Within RPBE at r2SCAN's lattice, C on Si's site next to N on Si's site in diamond cubic Si (space group Fd-3m) (charge -1, C3v symmetry) is found to have a mean C–Si distance over 3 neighbors of the defect C atom in a 64-site cell with one k-point of 1.881 Å and a mean N–Si distance over 3 neighbors of the defect N atom in a 64-site cell with one k-point of 1.851 Å.